Formula  Symmetry  Theory  Volume per atom [A^3/atom]
As4Ca4Ti  C2/c, No. 15  r2SCAN  23.0
Fe4In5MnO15  Cmcm, No. 63  r²SCAN+U+rVV10  11.7